First-principles data

DFT (r2SCAN) gives La_Ru in an amorphous Al2O3 stack between Ru(0001) electrodes (in the electrode's outer plane at interface 1, at a site bonded to 1 O + 9 Ru, 10.5×10¹³ per cm²) (remark: one site in one model) a length of the La atom's shortest bond, to O of 2.200 Å and a Bader charge of the La atom of 1.43 e.